DFT results

crystal; space group; method; real dielectric function ε1(633 nm); dielectric loss factor ε″ at 633 nm wavelength
CaGaSn; P6_3/mmc; r2SCAN; 14; 30
Ca2Rh4InSb3; P-4m2; r2SCAN; -3.9; 12